[r2SCAN-D4/SMD//B3LYP-D4] breaking of the Si–H bond in Si(OH)₃-H by aqueous NH₂O⁻, 3 further explicit waters, etchant at 1 mol/L, an alternative to the lowest path found, associative path (remark: this method missed its lab check): overall free-energy barrier ΔG‡ (25 °C, largest climb from the reactants or any earlier minimum) = 68.0 kJ/mol
[DD-RSH-CAM] disilicon dinitride oxide (space group Cmc2₁), B substitutional on O (remark: an unsure finite-size correction; the carriers may be the host's own; a charge may not be stable; the host's gap may be too wide): (5+/3+) CTL above the VBM = 0.74 eV, (5+/3+) CTL below the CBM = 7.39 eV
[r2SCAN-D4//ωB97X-D3(BJ)] gas-phase protolysis TaH2Cp2F + HF → TaHCp2F2 + H2 (remark: the same calculation in ωB97M-V missed its lab check on transition metals' reaction enthalpies): H(products) − H(reactants) at 298 K = -106.2 kJ/mol
[r²SCAN] rhodium aluminide (space group Pm3̄m), Ge diffusion by exchange with a vacancy, on Al's site, paired with a vacancy of Al (remark: not checked against measurements): binding energy of the solute–vacancy pair (positive values mean binding) = 0.42 eV
[rev-vdW-DF2] reaction Ir(Me-amd)(CO)2* → Ir(CH3NC(CH3)NCH2)(CO)2* + H* on Ir(111) precovered with 1.9 Me-amd per nm², 1.61 nm² cell, Me-amd: N,N'-dimethylacetamidinate: length of the breaking C-H bond in the transition state = 1.74 Å, modulus of the imaginary harmonic frequency of the transition structure on a rigid slab = 253 cm^-1, net Bader charge of the adsorbate at the transition state = -0.55 e, change in forward activation energy on including zero-point energy = -0.14 eV
[rev-vdW-DF2] Zr(CH₃) on the Al-terminated (110) surface of D0₂₃ ZrAl₃: net charge of the adsorbed species by Bader analysis = 0.64 e, ΔΦ_ads at an area of 1.47 nm² per adsorbate = 0.16 eV, highest harmonic vibrational frequency of the adsorbate = 2981 cm^-1
[ωB97M-V//r2SCAN+rVV10] SnF₄ bulk (space group I4/mmm), etch reaction SnF4(s) + 3 C2H6(g) → SnF(C2H5)3(g) + 3 HF(g) (remark: only r2SCAN+rVV10 has a lab check's verdict): ΔE_overall per atom removed = 3.92 eV
[r2SCAN+rVV10//rev-vdW-DF2] reaction MoOCl₄* → MoCl₄* + O* on Si-terminated tetragonal MoSi₂(112) precovered with 3.2 N(CH₃)₂ per nm², 1.24 nm² cell (remark: the same calculation in rev-vdW-DF2 missed its lab check on clean surfaces' barriers; only an estimate, as no saddle converged; the clean surface's value is doubtful): coverage-induced shift of the transition-state energy from its clean-surface value, both relative to the gas phase = 0.26 eV
[RPBE] aluminum phosphide (space group F4̄3m), in shear on (111) along [1-10], other stresses relaxed (remark: not checked against measurements): critical engineering shear strain at the stress peak = 31.5 %
[r2SCAN-D4//ωB97X-D3(BJ)] gaseous PdH(hfac), name: (hexafluoroacetylacetonato)hydridopalladium (remark: not checked against measurements): VIE = 9.43 eV, adiabatic ionization energy (AIE) including structural rearrangement of the cation = 7.92 eV, EA_v = 2.20 eV, adiabatic EA = 2.50 eV, VDE (anion) = 3.17 eV
[r²SCAN] cubic boron arsenide (space group F4̄3m), complex formed by a C substitutional on As and a B vacancy defect, in its lowest form at each charge (remark: not checked against measurements): minimum principal component of the elastic dipole tensor for q = 0 (positive = expansive) = -14.7 eV, middle principal value of the elastic dipole tensor Pij at q = 0 (positive = expands the crystal) = -14.7 eV, largest principal value of the elastic dipole tensor in charge state 0 (positive for lattice expansion) = -3.3 eV
[r2SCAN+rVV10] rearranged form of bare C54-TiSi₂(001), after adsorbing 0.6 N per nm², reaction 1/2 N2(g) → N(surface), 1.57 nm² cell (remark: not checked against measurements; a rebuilt layer, which a real surface needn't reach): ΔEr averaged over coverage from 0 to this value = -1.76 eV